{"compound": "ScFe4Al", "space_group": "F-43m", "method": "DFT (r2SCAN)", "remark": "metallic, and in good metals electrons carry most of the heat", "K/μ": 1.67, "speed of sound (longitudinal) [km/s]": 5.56, "transverse sound velocity [km/s]": 3.20, "Debye-averaged speed of sound [km/s]": 3.56, "Debye temperature (ΘD) [K]": 442, "minimum phonon thermal conductivity [W m-1 K-1]": 1.2}